Calculated properties

B₂AlSb₃ (No. 44)
functional: MACE-MPA-0 (machine-learned potential)
lowest q = 0 optical phonon frequency ν_opt (minus sign if imaginary): 78.79 cm⁻¹